ZrIr₂Si (0 0 1) (space group #63), 3.4 Å film by r2SCAN+SOC => density of states within about 0.2 eV of the Fermi level 1.206 states/eV per atom
Ni₂CuAg₅Al₂ (space group #6) by EAM (force field) => bulk modulus 117 GPa
SC16 GaAs, germanium incorporated on the arsenic sublattice, 1 in 16 by HSE06 (remark: doubtful: it includes the strain energy of another functional's geometry) => substitution energy 1.22 eV
Ca₂Ag₅Zn₅ (space group #47), yttrium incorporated on the calcium sublattice (next to 10 Ag and 8 Zn), 1 in 4 by r2SCAN+rVV10 => substitution energy -0.14 eV
Y₆Ge₂BiTe₃ (space group #12), neutral bismuth antisite on the germanium site, 36-atom cell, from the pure elements by HSE06 (remark: doubtful: it includes the strain energy of another functional's geometry) => formation energy 0.15 eV
TlMnSbI6 (space group P312), (11-20) surface, 11.3 Å film by HSE06 => magnetic moment 0.56 μB per atom
Pt3In2 (space group P63/mmc), Ga substituting for Pt, 1 in 24 by HSE06 => density of states within about 0.4 eV of the Fermi level 0.203 states/eV per atom
Sn₂GeSSe₅ (space group #8) by vdW-DF3-opt1 => formation energy -0.30 eV per atom
MoRu2Si (space group P4/mmm), (110) surface, 6.0 Å film by HSE06 => work function 4.73 eV
MgCd2STeSe (space group C2/c) by r2SCAN => volume 23.3 Å³ per atom
Ag₅Al₃ (space group #12) by r2SCAN => volume 16.5 Å³ per atom
Pb3Zr2TiO9 (space group P3m1), neutral O vacancy (next to 1 Ti and 1 Zr), 30-atom cell, from the pure elements by PBEsol => formation energy 4.78 eV
Ca2Hf3O8 (space group C2/m), (100) surface, 10.5 Å film by HSEsol => ionization energy 5.17 eV
Ba₂HfO₄ (space group #139) by r2SCAN => formation energy -3.42 eV per atom
Ba6PtNi (space group P-31c) by PET-OMat-S (machine-learned potential) => formation energy -0.24 eV per atom
SrCa₅O₆ (0 1 0) (space group #12), 15.4 Å film by BLYP+D3(BJ) => electron affinity 0.45 eV
Cd₃S₂Te (0 1 0) (space group #43), 12.8 Å film by LDA => ionization energy 5.73 eV
Ga₅AlN₅P (space group #8) by PBEsol => density of states within about 0.4 eV of the Fermi level 0.028 states/eV per atom
Cd₃ZnSTe₃ (space group #38), neutral vacancy on the tellurium sublattice (next to 3 Cd and 1 Zn), 32-atom cell, from the pure elements by HSE06 => formation energy 1.98 eV
NaSbSeS (space group P2/m) by PET-OMat-S (machine-learned potential) => bulk modulus 38 GPa
Pt₄SSe₇ (space group #156), antimony incorporated on the platinum sublattice (site 4 of 4), 1 in 12 by rVV10 => substitution energy 0.81 eV
Zr₂Co₃Al (space group #194) by EAM (force field) (remark: without LO-TO splitting) => highest zone-center phonon 377 cm⁻¹
V3O7 (space group Pmmn), neutral Li interstitial, 40-atom cell by rVV10 => net spin moment of the cell 5 μB, largest spin moment on one atom 0.442 μB
TiMo₇ (space group #166), neutral vacancy on the titanium sublattice, 32-atom cell, Ti-rich by PET-OMat-S (machine-learned potential) => formation energy 3.64 eV